Calculated properties

1. KP2N3F2 [P31m]: G0W0 from r2SCAN, before the exciton calculated G₀W₀ quasiparticle gap (excitonic effects neglected) 8.10 eV
2. YGaS2 [R3m]: G0W0 from r2SCAN, before the exciton calculated G₀W₀ quasiparticle gap (excitonic effects neglected) 2.20 eV
3. GeH2·NH3·H2O [P21]: G0W0 from r2SCAN, before the exciton calculated G₀W₀ quasiparticle gap (excitonic effects neglected) 4.93 eV
4. RbSbF6 [R-3]: G0W0 from r2SCAN, before the exciton calculated G₀W₀ quasiparticle gap (excitonic effects neglected) 10.52 eV